Computed values

Calculations on a sheet of NbSn2S4Se2 (space group C2/m) (1 layer) with rVV10 yield a density of states N(E) averaged over approximately E$_{F}$ ± 0.2 eV of 0.283 states/eV per atom.
With BEEF-vdW, we obtain for AuBa$_{2}$IO$_{2}$ (space group R$\bar{3}$m) a lowest optical phonon frequency at Γ (imaginary shown as negative) of 40.00 cm-1.